| Compound | Symmetry | Case | Method | Remark | Result |
|---|---|---|---|---|---|
| intermetallic Ti2Pd5 | C2/c | - | r2SCAN | - | formation energy -0.6 eV per atom |
| intermetallic PdAg2 (001) | Pnma | 13.6 Å thick film | BEEF-vdW | - | work function 4.8 eV |
| Ga3Al3P5Sb | Cm | Ge substituting for Al (site 1 of 3), 1 in 9 | HSE06 | - | calculated widest gap near the Fermi level 1.180 eV; calculated gap between filled and empty levels 0.000 eV |
| intermetallic WRu2Ga (110) | P4/mmm | 4.2 Å thick film | r2SCAN | - | surface energy 2.3 J/m² |
| ScCoC2 (scandium cobalt carbide) | - | thin film exposing the (100) face, approximately 12 Å thick, with Ir on the outermost Co sites | HSE06 | - | density of states within about 0.2 eV of the Fermi level 0.183 states/eV per atom |
| intermetallic Mg3RuPd2Sn3 (10-10) | P-62m | 13.1 Å thick film | HISS | - | density of states within about 0.2 eV of the Fermi level 0.413 states/eV per atom |
| Ru2CoNiAl4 | I4/mmm | - | HSE06 | - | calculated band gap 0.0 eV |
| UCoAs2 | P4/nmm | (100) surface, 5.9 Å film | PBEsol | - | magnetic moment 0.4 μB per atom |
| ordered PtS0.8Se0.6Te0.6 | P1 | arsenic-for-sulfur substitution (site 4 of 4), 1 of 8 replaced | rVV10 | - | substitution energy 0.4 eV |
| In2Ga3AlSb6 (indium gallium aluminum antimonide) | Pm | - | PBEsol | - | calculated gap between filled and empty levels 0.000 eV |
| Al3GaBAs5 (010) | Imm2 | 7.7 Å thick film | rMS-RPBEl | - | ionization energy 4.9 eV |
| La3MnGaS7 | P63 | neutral La vacancy, 24-atom cell | PBEsol+DMFT | not the ground state | largest lasting moment of a d shell in the paramagnet 4.020 μB; largest instantaneous moment of a d shell 4.134 μB |
| ordered W0.8Mo0.2N | P-6m2 | bismuth-for-tungsten substitution (site 1 of 2), 1 of 16 replaced | r2SCAN | - | mean distance from the doped site to its 6 nearest neighbours 3.036 Å; change in volume per atom 13.84 % |
| CdSnWO6 | P42nm | - | PET-OMAD-S (machine-learned potential) | - | bulk modulus 173 GPa |
| K3H2GeNO3 | P-1 | neutral hydrogen vacancy defect (site 2 of 2), vs. pure elements, 40 atoms/cell | LDA | doubtful: it includes the strain energy of another functional's geometry | formation energy 3.0 eV |
| intermetallic Al12Co2Ni | C2/m | - | PET-OMat-S (machine-learned potential) | doubtful: the cell and its end members may not have kept one structure | energy of mixing from Al4Co and Al4Ni in the Cmmm structure 13.64 meV/atom |
| Zn4Cd4SeO7 | Cm | near configuration | PBEsol | - | interaction energy of the pair (negative for attraction) -0.695 eV |
| intermetallic Y2LuNi3In3 | Amm2 | - | optPBE-vdW | - | density of states within about 0.4 eV of the Fermi level 0.694 states/eV per atom |
| MgO8Cl2 | P2_1/c | neutral oxygen vacancy defect (site 1 of 4), vs. pure elements, 44 atoms/cell | MS0 | doubtful: it includes the strain energy of another functional's geometry | formation energy 0.5 eV |
| intermetallic Sc3Cu2Zn | P4/mmm | aluminum-for-zinc substitution, 1 of 4 replaced | PBEsol | - | substitution energy -0.2 eV |
| intermetallic MoCo2Ni (100) | I-4m2 | 5.3 Å thick film | HSE06 | - | calculated band gap 0.0 eV |
| TaHf2S4Se2 | C2/m | two-dimensional crystal, N = 3 layers | HSE06+D3(BJ) | - | calculated band gap 0.0 eV |
| SnCdNaKS4 | I-4 | - | r2SCAN+rVV10 | doubtful: it relaxed to a cell whose proportions differ from the given one's by over 8% | calculated band gap 2.4 eV |
| CaRb2Cl2I2 (100) | I4/mmm | 10.6 Å thick film | r2SCAN | - | electron affinity 1.3 eV |